Simulation summary

| Formula | Symmetry | Case | Functional | Remark | Result |
|---|---|---|---|---|---|
| monoclinic SnGeSSe | Pm | [010]–[100] shear strain: +2.25% | rev-vdW-DF2 | - | average nearest-neighbor distance 2.589 Å; smallest first-neighbour distance of selenium 2.608 Å; largest Se–ligand distance in the first coordination shell 2.810 Å |
| tetragonal Ni$_2$SO | P4/mmm | - | PBE | doubtful | Debye characteristic temperature from elastic data 408.5 K |